First-principles data

We ran one-shot HSE06 on r2SCAN+rVV10 orbitals and geometries on a free-standing (001) film of 6 cation layers cut from monoclinic (P21/c) HfO2 (with 2 NH3 taken up on each face per 26 Å² cell) (remark: not checked against measurements; sensitive to the arrangement of H; the k-mesh can miss a band edge) and found that its ionisation potential averaged over the two faces is 5.05 eV.
When a freestanding (201)-oriented antipolar Pbca ZrO2 thin film with a thickness of 8 cation layers (indexed on a 10.1 × 5.3 × 5.1 Å cell, with 3 H2O taken up on each face per 75 Å² cell) is calculated with r2SCAN+rVV10 (remark: not checked against measurements; sensitive to the arrangement of H; the k-mesh can miss a band edge), the ionisation potential averaged over the two faces is 6.71 eV, the E_vac − E_CBM averaged over both faces is 2.41 eV and the calculated band-gap energy (counting any surface states) is 4.30 eV.
When a vacuum-separated Hf0.5Zr0.5O2 (001) slab containing 3 cation planes and constructed from the non-centrosymmetric orthorhombic structure (space group Pca2_1) (polar axis c, Hf and Zr in alternate planes, with 2 H2O taken up on each face and 1 × (H⁺ taken off on the positive face and H⁺ added on the negative face) per 26 Å² cell) is calculated with r2SCAN+rVV10 (remark: the same calculation in HSE06 missed its lab check; sensitive to the arrangement of H; the k-mesh can miss a band edge), the bulk-referenced ionization potential of the positively polarized surface is 6.15 eV and the ionisation potential from the bulk valence band maximum at the negatively polarised face is 5.68 eV.